{"compound": "gas-phase electron-impact dissociative ionization Fe(C6H6) + e⁻ → C6H6⁺ + Fe + 2e⁻", "method": "ωB97M-V//ωB97X-D3(BJ)", "remark": "not checked against measurements; unsure, as CCSD(T) disagrees; spin-contaminated", "thermochemical threshold at 0 K [eV]": 9.37}
{"compound": "e + Mo(CO)(NH3) → NH3 + Mo(CO)+ + 2e (dissociative ionization, gas phase)", "method": "B2GP-PLYP-D3(BJ)//ωB97X-D3(BJ)", "remark": "not checked against measurements", "thermochemical threshold at 0 K [eV]": 7.38}
{"compound": "the gas-phase dissociative electron attachment e⁻ + HfO(OH) → Hf(OH)⁻ + O", "method": "CCSD(T)//ωB97X-D3(BJ)", "remark": "not checked against measurements", "thermochemical threshold at 0 K [eV]": 7.34}
{"compound": "electron-impact dissociative attachment of GaOBr gas forming GaO and Br⁻", "method": "ωB97M-V//ωB97X-D3(BJ)", "remark": "not checked against measurements", "thermochemical threshold at 0 K [eV]": -0.24}
{"compound": "the gas-phase dissociative electron attachment e⁻ + Zn(OSiMe3)2 → Zn(OSiMe3)⁻ + OSiMe3", "method": "B2GP-PLYP-D3(BJ)//ωB97X-D3(BJ)", "remark": "not checked against measurements", "thermochemical threshold at 0 K [eV]": 2.62}
{"compound": "reaction Pt(CO)2(PH3)(g) + e⁻ → Pt(CO)2⁻(g) + PH3⁺(g) + e⁻", "method": "r2SCAN-D4//ωB97X-D3(BJ)", "remark": "not checked against measurements", "thermochemical threshold at 0 K [eV]": 9.52}
{"compound": "the gas-phase dissociative ionization e⁻ + Ga(SiMe3)Cl2 → Ga(SiMe3)Cl + Cl⁺ + 2 e⁻", "method": "ωB97M-V//ωB97X-D3(BJ)", "remark": "not checked against measurements", "thermochemical threshold at 0 K [eV]": 17.32}
{"compound": "gas-phase dissociative ionization e⁻ + CoMe(CO)3 → Co(CO)3⁺ + CH3 + 2 e⁻", "method": "B2GP-PLYP-D3(BJ)//ωB97X-D3(BJ)", "remark": "not checked against measurements; a ground state's spin is unsure", "thermochemical threshold at 0 K [eV]": 9.88}
{"compound": "Cl-loss channel forming TaCl2(OH)⁻ in DEA to gaseous TaCl3(OH)", "method": "PBE0-D3(BJ)//ωB97X-D3(BJ)", "remark": "not checked against measurements", "thermochemical threshold at 0 K [eV]": 3.43}
{"compound": "gas-phase dissociative electron attachment e⁻ + SnMe(OH)2 → Sn(OH)2⁻ + CH3", "method": "PBE0-D3(BJ)//ωB97X-D3(BJ)", "remark": "not checked against measurements", "thermochemical threshold at 0 K [eV]": 0.26}
{"compound": "the gas-phase dissociative ionization e⁻ + BClI2 → BClI + I⁺ + 2 e⁻", "method": "r2SCAN-D4//ωB97X-D3(BJ)", "remark": "not checked against measurements", "thermochemical threshold at 0 K [eV]": 13.62}
{"compound": "the gas-phase dissociative ionization e⁻ + GaMe2(dmae) → GaMe(dmae) + CH3⁺ + 2 e⁻", "system": "dmae: 2-dimethylaminoethoxo", "method": "r2SCAN-D4//ωB97X-D3(BJ)", "remark": "not checked against measurements", "thermochemical threshold at 0 K [eV]": 13.17}
{"compound": "fragmentation of an isolated Ir(NH2)3 molecule into Ir(NH2)2⁻ and NH2 upon electron attachment", "method": "CCSD(T)//ωB97X-D3(BJ)", "remark": "not checked against measurements; spin-contaminated", "thermochemical threshold at 0 K [eV]": 2.07}
{"compound": "the gas-phase dissociative ionization e⁻ + VO2F → VOF + O⁺ + 2 e⁻", "method": "B2GP-PLYP-D3(BJ)//ωB97X-D3(BJ)", "remark": "not checked against measurements", "thermochemical threshold at 0 K [eV]": 19.84}
{"compound": "gas-phase dissociative electron attachment e⁻ + Mo(NtBu)Cl → Mo(NtBu) + Cl⁻", "method": "ωB97M-V//ωB97X-D3(BJ)", "remark": "not checked against measurements; a ground state's spin is unsure", "thermochemical threshold at 0 K [eV]": 1.42}
{"compound": "gas-phase dissociative ionization e⁻ + MoOCl(OtBu) → MoO(OtBu)⁺ + Cl + 2 e⁻", "method": "B2GP-PLYP-D3(BJ)//ωB97X-D3(BJ)", "remark": "not checked against measurements", "thermochemical threshold at 0 K [eV]": 11.71}
{"compound": "gas-phase ion-pair formation e⁻ + SiEt3 → SiEt2⁻ + C2H5⁺ + e⁻", "method": "ωB97M-V//ωB97X-D3(BJ)", "remark": "not checked against measurements", "thermochemical threshold at 0 K [eV]": 9.96}
{"compound": "gas-phase dissociative electron attachment e⁻ + Ir(allyl)2 → Ir(allyl)⁻ + allyl", "method": "PBE0-D3(BJ)//ωB97X-D3(BJ)", "remark": "not checked against measurements", "thermochemical threshold at 0 K [eV]": 2.89}
{"compound": "gas-phase dissociative electron attachment e⁻ + TaF4(OSiMe3) → TaF4 + OSiMe3⁻", "method": "B2GP-PLYP-D3(BJ)//ωB97X-D3(BJ)", "remark": "not checked against measurements", "thermochemical threshold at 0 K [eV]": 2.72}
{"compound": "the gas-phase dissociative ionization e⁻ + Zr(NMe2)2(OH) → Zr(NMe2)(OH) + NMe2⁺ + 2 e⁻", "method": "PBE0-D3(BJ)//ωB97X-D3(BJ)", "remark": "not checked against measurements; a ground state's spin is unsure; the ion is taken intact, though it has a lower isomer", "thermochemical threshold at 0 K [eV]": 12.60}
{"compound": "electron-impact dissociative attachment of SiH2ClBr gas forming SiH2Cl and Br⁻", "method": "PBE0-D3(BJ)//ωB97X-D3(BJ)", "remark": "not checked against measurements", "thermochemical threshold at 0 K [eV]": 0.65}
{"compound": "the gas-phase ion-pair formation e⁻ + TiF2(OH) → TiF(OH)⁺ + F⁻ + e⁻", "method": "CCSD(T)//ωB97X-D3(BJ)", "remark": "not checked against measurements", "thermochemical threshold at 0 K [eV]": 10.45}
{"compound": "gas-phase reaction of Mg(O2CH) with a free electron to produce Mg and the O2CH⁻ anion", "method": "PBE0-D3(BJ)//ωB97X-D3(BJ)", "remark": "not checked against measurements", "thermochemical threshold at 0 K [eV]": 0.29}
{"compound": "gas-phase electron–CrOBr3 collision process yielding the CrOBr2⁺ fragment ion, a neutral Br atom and 2 free electrons", "method": "ωB97M-V//ωB97X-D3(BJ)", "remark": "not checked against measurements; spin-contaminated", "thermochemical threshold at 0 K [eV]": 11.69}